Formula; System; Theory; Remark; Minimum segregation energy over all sites, referenced to an interstitial site in bulk CuAl2 (negative = attractive) [eV]
interstitial B at the metastable form of the Σ5 (310)[001] symmetric tilt grain boundary in θ-CuAl2; areal solute density 1/0.91 nm⁻²; r2SCAN; not checked against measurements; -0.77